DFT results

1. cubic Os2ZrSc (Fm-3m): r2SCAN meta-GGA average volume per atom 17 Å³/atom
2. tetragonal CoGeO4 (P-421m): r2SCAN meta-GGA theoretical density 6.06 g/cm3, cohesion energy 4.76 eV/atom, DOS at the Fermi level 0.064 per eV per atom
3. tetragonal SnSc2HgS6 (I41/amd): r²SCAN+rVV10 average volume per atom 23 Å³/atom
4. tetragonal SnAlCuGeN4 (I-4): r2SCAN meta-GGA decomposition energy (negative if stable) 117 meV/atom
5. monoclinic WTiAs4 (C2/m), (001)-oriented surface, slab: large: the study of adsorption in BEEF-vdW (on RPBE's structures) Bayesian error estimate σ for the adsorption energy of hydrogen (BEEF-vdW) 0.09 eV, Bayesian error estimate for the CO adsorption energy (BEEF-vdW) 0.12 eV, Bayesian error estimate (BEEF-vdW) for the difference in hydrogen and CO adsorption energies 0.13 eV
6. tetragonal Al5KO2N4 (I-4m2), (001)-oriented surface: band alignment in G0W0 (on r²SCAN's bands) G0W0 ionization potential of the most stable surface 2.46 eV, electron affinity χ at the G_0W_0 level -3.64 eV
7. tetragonal RuMo2Ti2 (I4/mmm): r2SCAN meta-GGA formation energy -0.5 eV/atom
8. SrZnO2 (Pnma): r²SCANh formation energy -2.3 eV/atom
9. monoclinic In2Y3KSe6 (C2/m): r2SCAN meta-GGA average volume per atom 29 Å³/atom
10. rhombohedral AlNiAgBr6 (R3), compare: mixture: LDA against the same mixture relaxed again LDA energy relative to the mixture of competing phases 4 meV/atom
11. CuAlSi2O6 (C2/c): r2SCAN meta-GGA bulk modulus B 160 GPa
12. trigonal AlSi6C7H (P-3m1), orbitals: Al C H Si: the single-layer tool (HSE06, on r²SCAN+rVV10's structure) HSE06 band gap of the free-standing monolayer 2.93 eV
13. tetragonal Nb3TiO4 (I4/mmm): r2SCAN meta-GGA shear modulus G 152 GPa, E-modulus 379 GPa
14. orthorhombic TiZr5GeN2Te (Pmmn): DFT (PBEsol) average volume per atom 17 Å³/atom
15. hexagonal Mo3N4 (P63/mmc), no spin: r²SCAN+rVV10 average volume per atom 10 Å³/atom
16. tetragonal Pd13MgCa2Si2 (I4mm), (118)-oriented surface: r2SCAN meta-GGA surface energy 1.4 J/m2